Computed values

Calculations on SrAg4 (space group #139) (+1.6% biaxial strain in the (100) plane) with vdW-DF3-opt2 yield an average volume per atom of 22.9 Å³/atom.
With rev-vdW-DF2, we obtain for Ti2HfS4Se2 (space group #8) (at 2 GPa) an average volume per atom of 19.8 Å³/atom.
With SOGGA11-X, we obtain for Ca6HfS8 (space group #225) (+3% uniaxial strain along [111], other dimensions held) a theoretical E_gap of 5.12 eV.
With r2SCAN, we obtain for CsBaAs (space group #189) a minimum optical phonon frequency ω_min at the Γ point (imaginary modes negative) of -56.10 1/cm.
Calculations on KCuMnCl6 (space group P312) with PBEsol yield a highest spin moment of any atom of 3.116 μB.
With EV93, we obtain for CS2 (space group #60) (at 6 GPa) a theoretical E_gap of 1.91 eV.
With B1WC, we obtain for FePSe (space group #14) (+1.5% uniaxial strain along [001], other dimensions held) a theoretical E_gap of 1.21 eV.
With LDA, we obtain for ZrS2 (space group P63mc) (+1% biaxial strain in the (0001) plane, other dimensions held) a theoretical E_gap of 1.04 eV. In the lab, unstrained ZrS2 (phase not stated) shows a band gap of 1.68 eV (indirect).
Calculations on La2YScO6 (space group P-6m2) with PBEsol yield an average volume per atom of 19.3 Å³/atom.
With HSE06, we obtain for Cs3RbK2Bi2 (space group #156) a volumetric mass density of 3.831 g/cc, a mean nearest-neighbor separation of 3.836 Å, a cell length a of 6.367 Å, a lattice parameter c of 12.11 Å and an average Bi-site bond length (11 nearest neighbors) of 4.022 Å.
Calculations on RuCu3Al3 (space group #160) with PET-OMat-S (machine-learned potential) yield an elastic constant C44 of 39.29 GPa, a ν (Hill average) of 0.335, a longitudinal sound velocity v_l (polycrystalline) of 5.337 km/s, a polycrystalline transverse sound velocity of 2.660 km/s and a Debye temperature (elastic) of 371.7 K.
Calculations on PbAl2ZrO6 (space group #38) with PBEsol yield an average volume per atom of 11.2 Å³/atom.
Calculations on Co2Pt2Ni3 (space group #12) (+1.6% uniaxial strain along [010]) with EAM (force field) yield an elastic strain energy of 0.848 meV atom⁻¹ and a uniaxial stress (+ tensile, − compressive) of 1.497 GPa.
Calculations on Co2Al (space group #194) with RPA@PBEsol (remark: doubtful: it includes the strain energy of another functional's geometry) yield a formation energy from the elements of -0.12 eV/atom.
With PBEsol+D3(BJ), we obtain for CaPbCu4O6 (space group P21/m) (remark: doubtful: it includes the strain energy of another functional's geometry) a formation energy from the elements of -1.03 eV/atom.
Calculations on Fe13Ni (space group #38) (+0.75% biaxial strain in the (100) plane) with r2SCAN (remark: doubtful: it relaxed to a cell whose proportions differ from the given one's by over 8%) yield an average volume per atom of 12.2 Å³/atom.
Calculations on Pd2In3 (space group #164) (-1% biaxial strain in the (10-10) plane) with r2SCAN yield an average DOS within approximately ±0.2 eV of the Fermi level of 0.270 states/eV per atom and an average of the two in-plane principal stresses (tension taken as positive) of -1.843 GPa.
Calculations on Hf4AuGeC2 (space group #187) (+3% biaxial strain in the (0001) plane, other dimensions held) with r2SCAN yield an average DOS within approximately ±0.2 eV of the Fermi level of 0.445 states/eV per atom, an elastic strain energy of 33.23 meV atom⁻¹ and an average of the two in-plane principal stresses (tension taken as positive) of 10.30 GPa.
With PET-OMat-S (machine-learned potential), we obtain for Ti2Ru2CoCuAl2 (space group #115) (remark: without LO-TO splitting) an ω_max(Γ) of 370 1/cm.
With PBEsol, we obtain for Y2O2Te (space group #139) (on the lattice of U2O2Te) a mean nearest-neighbor separation of 2.448 Å and an average Y-site bond length (4 nearest neighbors) of 2.217 Å.
Calculations on SnPtS3Se (space group #6) with r2SCAN+rVV10 yield a strong-absorption onset (α = 10 μm⁻¹) of 1.680 eV, a reflectance at 589 nm of 37.27 %, a 589 nm refractive index of 3.975, an imaginary part of the refractive index at 589 nm of 0.772, a 193 nm refractive index of 2.107 and an imaginary part of the refractive index at 193 nm of 1.897.
Calculations on Ba3Ge2Si2 (space group #71) (at 3 GPa) with PET-OMat-S (machine-learned potential) yield an average volume per atom of 28.0 Å³/atom.
With PBEsol, we obtain for UCuAs2 (space group #129) (+0.5% biaxial strain in the (001) plane) an ε_zz (z normal to the (001) plane) of -0.649 %.
With r2SCAN+SOC, we obtain for Rb3K2AuSb2 (space group #166) an electron band mass of 0.22 m_0.
With PBEsol, we obtain for Li2HfSSe2 (space group #12) a theoretical minimum direct energy gap of 0.522 eV.
Calculations on CsSnI3 (space group #63) with PBEsol0 yield a theoretical minimum direct energy gap of 3.175 eV.
With PET-OMat-S (machine-learned potential), we obtain for Sr2CaMgCl8 (space group #65) an energy relative to the Immm ordering of -2.175 meV atom⁻¹.
Calculations on NiAl3 (space group Pmmm) (+0.8% biaxial strain in the (001) plane) with LDA yield an average volume per atom of 13.5 Å³/atom.
Calculations on Ti3Pd5 (space group #123) (+1.2% uniaxial strain along [100]) with AM05 yield an average DOS within approximately ±0.2 eV of the Fermi level of 0.710 states/eV per atom.
Calculations on KFeO3 (space group #221) (on the lattice of KOsO3) with PBEsol yield a compression modulus of 104 GPa.
Calculations on BaIr2Ga5 (space group #71) with r2SCAN+D3(BJ) yield a formation energy from the elements of -0.55 eV/atom.
Calculations on Co3Sn2Sb (space group #123) with r2SCAN (remark: doubtful) yield an average DOS within approximately ±0.2 eV of the Fermi level of 0.365 states/eV per atom.